First-principles data

excess Y atom in non-crystalline W<sub>50</sub>Si<sub>20</sub>N<sub>30</sub>, relaxed from the largest voids, mean over sites | RPBE on r²SCAN geometries (remark: not checked against measurements; a learned potential made the glass; an estimate, as the glass settled further at some sites) | heat of solution relative to bulk Y -1.05 eV
rhodium aluminide (RhAl) in Pm-3m, one He atom captured by the Rh monovacancy, He next to 8 Al and 6 Rh, including the vacancy's formation, He taken from He gas, removed Rh referred to the pure element | DFT (r2SCAN) (remark: not checked against measurements) | energy of solution ΔE<sub>sol</sub> (ZPE not included) 3.54 eV | dissolution energy including zero-point vibrational energy 3.63 eV
cubic TiN in No. 225, potassium-for-titanium substitution, chemical-potential range limited by precipitation of the pure elements or by vacancies forming spontaneously, without other compounds as competing phases | DFT (r2SCAN) (remark: not checked against measurements) | heat of solution of bulk potassium at the Ti-rich limit 5.98 eV | heat of solution of bulk potassium at the N-rich limit 3.77 eV
divanadium nitride (V<sub>2</sub>N) in P-31m, Ge<sub>N</sub>, the lowest of the inequivalent sites, rich limits set by the pure elements or spontaneous vacancies, ignoring other compounds | optB86b-vdW on r²SCAN geometries (remark: not checked against measurements) | heat of solution of bulk germanium at the V-rich limit 3.15 eV | heat of solution of bulk germanium at the N-rich limit 6.44 eV
excess Ag atom in non-crystalline La<sub>2</sub>O<sub>3</sub>, charge -1, Fermi level at mid-gap, mean over cells' lowest sites | DFT (r2SCAN) (remark: not checked against measurements; a learned potential made the glass; the glass settled further in some cells) | heat of solution relative to bulk Ag 1.69 eV | E<sub>sol</sub> (ref. free Ag atom) -1.18 eV
extra Co atom in ordinary-density amorphous SiO<sub>2</sub> built by bond switching, charge +3, Fermi level at mid-gap, mean over cells' lowest sites | PBEsol on r²SCAN geometries (remark: not checked against measurements; the glass is a bond-switching model; charge or spin leaves the guest in some cells) | heat of solution relative to bulk Co 9.14 eV | E<sub>sol</sub> (ref. free Co atom) 3.32 eV
titanium monocarbide (TiC) in Fm-3m, Sc<sub>Ti</sub> | PBEsol on r²SCAN geometries (remark: not checked against measurements) | dissolution energy of Sc with elemental bulk Sc and Ti as reference states 1.36 eV
zirconium monocarbide (ZrC) in Fm-3m, Bi<sub>C</sub> | DFT (r2SCAN) (remark: not checked against measurements) | dissolution energy of Bi with bulk Bi and diamond as reference states 6.80 eV
Ti<sub>2</sub>AlC in P6<sub>3</sub>/mmc, Zn<sub>Ti</sub> | RPBE on r²SCAN geometries (remark: not checked against measurements) | dissolution energy of Zn with elemental bulk Zn and Ti as reference states 3.04 eV
OsAl in Pm-3m, Y<sub>Os</sub> | RPBE on r²SCAN geometries (remark: not checked against measurements) | dissolution energy of Y with elemental bulk Y and Os as reference states 1.35 eV
titanium trialuminide (TiAl<sub>3</sub>) in I4/mmm, Sb<sub>Ti</sub>, rich limits set by the pure elements or spontaneous vacancies, ignoring other compounds | RPBE on r²SCAN geometries (remark: not checked against measurements) | heat of solution of bulk antimony at the Ti-rich limit 3.35 eV | heat of solution of bulk antimony at the Al-rich limit 1.80 eV
a-La<sub>2</sub>Si<sub>2</sub>O<sub>7</sub>, one triplet O2 molecule, at one cell's lowest site, centred 1.63 Å from the nearest atom of the undisturbed glass, closest contact O to O 2.64 Å | r²SCAN on r²SCAN+rVV10 geometries (remark: not checked against measurements; a learned potential made the glass; bonds of the glass change; the search can miss sites where the gas takes an electron or reacts) | energy of solution from the gas phase (negative if energetically favourable) 0.76 eV
dinickel silicide (Ni<sub>2</sub>Si) in Pnma, La<sub>Ni</sub>, the lowest of the inequivalent sites | optB86b-vdW on r²SCAN geometries (remark: not checked against measurements) | dissolution energy of La with elemental bulk La and Ni as reference states 3.96 eV
dipalladium silicide (Pd<sub>2</sub>Si) in P-62m, Ti<sub>Pd</sub>, the lowest of the inequivalent sites, rich limits set by the pure elements or spontaneous vacancies, ignoring other compounds | DFT (r2SCAN) (remark: not checked against measurements) | heat of solution of bulk titanium at the Pd-rich limit 0.07 eV | heat of solution of bulk titanium at the Si-rich limit -0.97 eV
excess Mo atom in non-crystalline Na<sub>2</sub>Si<sub>2</sub>O<sub>5</sub>, charge +3, Fermi level at mid-gap, mean over cells' lowest sites | r²SCAN+rVV10 on r²SCAN geometries (remark: not checked against measurements; a learned potential made the glass) | heat of solution relative to bulk Mo 2.42 eV | E<sub>sol</sub> (ref. free Mo atom) -3.57 eV
Mo2C in Pbcn, Y on Mo's site, rich limits set by the pure elements or spontaneous vacancies, ignoring other compounds | optB86b-vdW on r²SCAN geometries (remark: not checked against measurements) | heat of solution of bulk yttrium at the Mo-rich limit 0.55 eV | heat of solution of bulk yttrium at the C-rich limit 0.27 eV
RuTi in Pm-3m, Mg on Ru's site | optB86b-vdW on r²SCAN geometries (remark: not checked against measurements) | dissolution energy of Mg with elemental bulk Mg and Ru as reference states 2.20 eV
vanadium aluminium carbide (V<sub>2</sub>AlC) in P6<sub>3</sub>/mmc, Ni<sub>Al</sub> | DFT (r2SCAN) (remark: not checked against measurements) | dissolution energy of Ni with elemental bulk Ni and Al as reference states 0.90 eV
Nb4N3 in I4/mmm, Si on N's site, the lowest of the inequivalent sites, rich limits set by the pure elements or spontaneous vacancies, ignoring other compounds | RPBE on r²SCAN geometries (remark: not checked against measurements) | heat of solution of bulk silicon at the Nb-rich limit 2.73 eV | heat of solution of bulk silicon at the N-rich limit 4.56 eV
purple gold (AuAl<sub>2</sub>) in Fm-3m, Ga<sub>Au</sub>, rich limits set by the pure elements or spontaneous vacancies, ignoring other compounds | DFT (r2SCAN) (remark: not checked against measurements) | heat of solution of bulk gallium at the Au-rich limit 1.30 eV | heat of solution of bulk gallium at the Al-rich limit -0.15 eV
an extra Ir atom in phosphosilicate glass with one P to eight Si, charge +1, Fermi level at mid-gap, mean over cells' lowest sites | HSE06 on r²SCAN geometries (remark: not checked against measurements; the glass is a bond-switching model) | E<sub>sol</sub> (ref. free Ir atom) -1.74 eV
zirconium mononitride (ZrN) in Fm-3m, one Br atom captured by the Zr monovacancy, Br next to 6 N and 4 Zr, including the vacancy's formation, Br taken from HBr with release of H2, removed Zr referred to the pure element | DFT (r2SCAN) (remark: not checked against measurements) | energy of solution ΔE<sub>sol</sub> (ZPE not included) 7.36 eV | dissolution energy including zero-point vibrational energy 7.37 eV
added iridium atom in amorphous SiOₓ at x = 1.5, charge -1, Fermi level at mid-gap, mean over cells' lowest sites | HSE06 on r²SCAN geometries (remark: not checked against measurements; the glass is a bond-switching model) | E<sub>sol</sub> (ref. free Ir atom) -5.25 eV
Ta2N in P-31m, interstitial Ir | optB86b-vdW on r²SCAN geometries (remark: not checked against measurements; a lower, disordered structure isn't counted) | heat of solution of Ir from bulk iridium 6.32 eV
NiSi in Pnma, Rh on Si's site, rich limits set by the pure elements or spontaneous vacancies, ignoring other compounds | RPBE on r²SCAN geometries (remark: not checked against measurements; may not be converged with the cell's size) | heat of solution of bulk rhodium at the Ni-rich limit 0.54 eV | heat of solution of bulk rhodium at the Si-rich limit 1.46 eV
excess Ni atom in non-crystalline GeS<sub>2</sub>, charge 0, mean over cells' lowest sites | HSE06 on r²SCAN geometries (remark: not checked against measurements; a learned potential made the glass; the guest binds to a flaw of the glass in some cells; the glass settled further in some cells) | E<sub>sol</sub> (ref. free Ni atom) -3.97 eV
tungsten semicarbide (W<sub>2</sub>C) in P-31m, Li<sub>W</sub>, rich limits set by the pure elements or spontaneous vacancies, ignoring other compounds | PBEsol on r²SCAN geometries (remark: not checked against measurements) | heat of solution of bulk lithium at the W-rich limit 0.08 eV | heat of solution of bulk lithium at the C-rich limit -0.03 eV
hafnium diboride (HfB<sub>2</sub>) in P6/mmm, Ti<sub>i</sub> | RPBE on r²SCAN geometries (remark: not checked against measurements; may not be converged with the cell's size; it pushes an atom of B off its site) | heat of solution of Ti from bulk titanium 11.81 eV
a-GeSe<sub>2</sub>, one NH3 molecule, at one cell's lowest site, centred 3.22 Å from the nearest atom of the undisturbed glass, closest contact N to Ge 2.15 Å | PBE0-D3(BJ) on r²SCAN+rVV10 geometries (remark: not checked against measurements; a learned potential made the glass; bonds of the glass change) | energy of solution from the gas phase (negative if energetically favourable) -1.00 eV
Ta5N6 in P63/mcm, interstitial Sb | optB86b-vdW on r²SCAN geometries (remark: not checked against measurements; it pushes an atom of Ta off its site) | heat of solution of Sb from bulk antimony 6.79 eV
an extra Fe atom in amorphous Si3N4, charge +3, Fermi level at mid-gap, mean over cells' lowest sites | PBEsol on r²SCAN geometries (remark: not checked against measurements; a learned potential made the glass; charge or spin leaves the guest in some cells; the guest binds to a flaw of the glass in some cells) | heat of solution relative to bulk Fe 4.28 eV | E<sub>sol</sub> (ref. free Fe atom) -1.37 eV
cobalt monosilicide (CoSi) in P2<sub>1</sub>3, one N atom captured by the Si monovacancy, N next to 3 Co, including the vacancy's formation, N taken from NH3 with release of H2, removed Si referred to the pure element | DFT (r2SCAN) (remark: not checked against measurements) | energy of solution ΔE<sub>sol</sub> (ZPE not included) 4.94 eV | dissolution energy including zero-point vibrational energy 4.51 eV